{"compound": "ZrOsAs", "space_group": "P-62m, #189", "method": "r2SCAN", "volume [Å³/atom]": 16.5}